Simulation summary

crystal & case & theory & remark & result \\
\hline
dried amorphous SiO2, with strained, exposed Si and 1.4 free OH per nm² & N atom (bonded to 2 C and Hf, and to Si of the surface; one of 2 alike) of intact adsorbed HfCp(NMe2)3, coverage 0.69 per nm² & PBEsol ΔSCF on r2SCAN+rVV10 geometries & not checked against measurements; one small patch, and a learned potential made the glass; the surface is metastable, as it has a lower form; partly dissociated, with a bond stretched by over 18% & N 1s core-level shift (CLS) from the N site with 2 C and one Hf as bonded neighbors in gas-phase Hf(C5H5)(NMe2)3 1.90 eV \\
CrB-type AlHf & r²SCAN meta-GGA geometry, axes labelled b, c, a from longest to shortest & HSE06 hybrid DFT & - & G/A (ballistic) across (111) 0.723 ×10¹⁵ S/m² \\
M-phase (P21/c) Hf$_{0.5}$Zr$_{0.5}$O$_2$ ($\bar{1}$11) film with 6 layers of metal ions and vacuum on both sides & Hf and Zr in alternate planes, bare, doped with 1 Ge for Hf per 44 Å² cell, dopants in the middle layers & one-shot HSE06 on r2SCAN+rVV10 orbitals and geometries & not checked against measurements & solution energy (rutile GeO$_2$ consumed, monoclinic HfO$_2$ formed) 1.132 eV per Ge \\
substitutional Ta at the Co site 4.3 Å below the Co/Si-terminated CoSi(100) surface & - & rev-vdW-DF2 & - & z(Ta) − z(top atoms of clean surface) -4.23 Å; Ta displacement from the ideal lattice site 0.12 Å; Ta–Si NN distance 2.44 Å; Ta–Co NN distance 2.65 Å; partial charge on Ta from Bader analysis 0.83 e; largest shift in a host atom's position 0.29 Å \\
Ni substituting for Si at the coincidence interface of Si-terminated NiSi2(111) with Ti-terminated TiN(111) & 7:12 surface-cell coincidence at 10.9° rotation, TiN strained by -2.8% and -2.8%, one antisite atom per 0.88 nm² & GGA-PBEsol & the same calculation in r2SCAN missed its lab check; an idealized interface, with no sites tried inside the TiN; the conductor would break within itself first & Rice–Wang strengthening energy per antisite atom on the NiSi$_2$ fracture surface (positive if strengthening, negative if embrittling) -0.01 eV \\
one Cu atom on free-standing pristine monolayer GaS & - & r2SCAN+rVV10 & this method missed its lab check; may not be converged & penetration transition-state energy vs. free atom -0.70 eV; transition-state energy of through-layer migration, bulk copper as reference 3.43 eV \\
the aqueous oxidation of the Si-Si bond of Si(SiH3)(CH3)(OH)-SiH3 (a cluster model of silicon with carbon) by HO2⁻ & 3 further explicit waters, etchant at 1 mol/L, multistep oxidation & LC-ωPBE-D3(BJ)/SMD//B3LYP-D4 & this method missed its lab check; the change with temperature is unreliable & lg(k/s⁻¹) per bond from Eyring theory at 80 °C and c(etchant) = 1 mol/L 4.2 \\
the gas-phase dissociative ionization e⁻ + Ir(hfac)(C2H4)2 → Ir(hfac)(C2H4)⁺ + C2H4 + 2 e⁻ & hfac: hexafluoroacetylacetonato & B2GP-PLYP-D3(BJ)//ωB97X-D3(BJ) & not checked against measurements & 0 K thermochemical limit for the reaction 10.46 eV \\